formula	space group	functional	result
monoclinic CoTe₃	P2₁/c	r²SCAN	volumetric mass density 7.44 g/cm3; energy above the lowest-energy combination of other phases 51 meV atom⁻¹; cohesive energy Ec 2.96 eV/atom; total DOS at the Fermi energy 0.44 per eV per atom
trigonal Pr₃RhTe₄	P3₂	r2SCAN+rVV10	volumetric mass density 7.52 g/cm3; energy above the lowest-energy combination of other phases -41 meV atom⁻¹
triclinic Cs₆InGaNb₈W₈O₄₈	P1	r2SCAN+U	bulk modulus 100 GPa
trigonal Ti₅Re₃Ru	P3m1	r²SCAN	calculated VBM–CBM gap 0.0 eV